Calculated properties

- SiCl2I2(ads) → SiCl2I(ads) + I(ads) on Si-terminated NiSi2(111): r²SCAN+rVV10//rev-vdW-DF2 (remark: not checked against measurements) ΔEr (each adsorbed species calculated separately) -1.37 eV
- amorphous Ga-Zn-O with Ga:Zn = 1:1, O atom (bonded to 1 Ga and 2 Zn; to 1 Ga and 3 Zn without the defect; 2.76 Å from the defect) at interstitial H (charge -1; as a hydroxyl; nearest metals Ga at 2.5 Å, Ga at 2.5 Å, Zn at 2.5 Å, Zn at 2.6 Å and Zn at 2.8 Å): HSE06 on r²SCAN geometries (remark: such values missed their lab check; a learned potential made the glass; metals trap two of the electrons, and in HSE06 such forms are almost never as stable as charge +1) C_Q(¹⁷O) 5.12 MHz